Calculated properties

r²SCAN-D4//ωB97X-D3(BJ) run on the gas-phase reaction HfCp2Cl2 + SiH(OSiH3)3 → HfHCpCl2 + Si(OSiH3)3(cyclo[CHCHCHCHCH]), second reactant: a molecular model of a hydride; surface modeled: silica (remark: not checked against measurements) finished: reaction enthalpy at 298 K = 131.6 kJ/mol
CCSD(T)//ωB97X-D3(BJ) run on the gas-phase protolysis TaCl5 + CH3C(O)OH → Ta(CH3C(O)O)Cl4 + HCl (remark: the same calculation in ωB97M-V missed its lab check on transition metals' reaction enthalpies) finished: reaction enthalpy at 298 K = -49.2 kJ/mol
PBE0-D3(BJ)//ωB97X-D3(BJ) run on abstraction reaction Nb(CH3O)5 + OH → Nb(CH3O)4(HCHO) + H2O in the gas phase (remark: the same calculation in ωB97M-V missed its lab check on transition metals' reaction enthalpies) finished: reaction enthalpy at 298 K = -108.3 kJ/mol
PBE0-D3(BJ)//ωB97X-D3(BJ) run on Rh(Me-amd)(CO)2 + Br → Rh(CH3NC(CH2)NCH3)(CO)2 + HBr in the gas phase, Me-amd: N,N'-dimethylacetamidinate (remark: the same calculation in ωB97M-V missed its lab check on transition metals' reaction enthalpies) finished: reaction enthalpy at 298 K = 30.0 kJ/mol
ωB97M-V//ωB97X-D3(BJ) run on the gas-phase protolysis Zr(N(CH3)2)4 + CH3OH → Zr(N(CH3)2)3(CH3O) + HN(CH3)2 (remark: this method missed its lab check on transition metals' reaction enthalpies) finished: reaction enthalpy at 298 K = -72.3 kJ/mol, Gibbs energy of reaction at 100 °C and 1 bar = -78.2 kJ/mol, Gibbs energy of reaction at 200 °C and 1 bar = -79.4 kJ/mol, Gibbs energy of reaction at 300 °C and 1 bar = -80.6 kJ/mol, Gibbs energy of reaction at 400 °C and 1 bar = -81.7 kJ/mol
ωB97M-V//ωB97X-D3(BJ) run on the gas-phase ligand exchange SiHCl(CH3)2 + Al(CH3)3 → SiH(CH3)3 + Al(CH3)2Cl (remark: not checked against measurements) finished: reaction enthalpy at 298 K = -65.9 kJ/mol, Gibbs energy of reaction at 100 °C and 1 bar = -63.1 kJ/mol, Gibbs energy of reaction at 200 °C and 1 bar = -62.7 kJ/mol, Gibbs energy of reaction at 300 °C and 1 bar = -62.2 kJ/mol, Gibbs energy of reaction at 400 °C and 1 bar = -61.8 kJ/mol
CCSD(T)//ωB97X-D3(BJ) run on the gas-phase protolysis TaI5 + PH3 → Ta(PH2)I4 + HI (remark: the same calculation in ωB97M-V missed its lab check on transition metals' reaction enthalpies) finished: reaction enthalpy at 298 K = 65.4 kJ/mol
PW6B95-D3(BJ)//ωB97X-D3(BJ) run on the gas-phase silylation CuI + SiHCl3 → Cu(SiCl3) + HI (remark: not checked against measurements) finished: reaction enthalpy at 298 K = 90.9 kJ/mol